Computed values

We ran HSE06 on an oxygen monovacancy in alpha-BeO (net spin 1 μB at charge +1 and 0 μB at charge 0) and found that its ΔQ in the one-dimensional configuration coordinate diagram (+1/0) is 1.47 amu^½ Å and its largest atomic displacement between the +1 and 0 charge states is 0.28 Å.

When a free-standing 0.45 nm thick (101) film of Al3Hf (I4/mmm) (D022 structure, 5 atomic layers, both faces Al-terminated and cut 0.90 Å above the next Al layer) is calculated with r²SCAN, the relaxed interlayer spacing d_1,2 (layers numbered from the top) is 0.674 Å, the relaxed interlayer spacing d_2,3 (layers numbered from the top) is 0.960 Å and the relaxed interlayer spacing d_3,4 (layers numbered from the top) is 0.960 Å.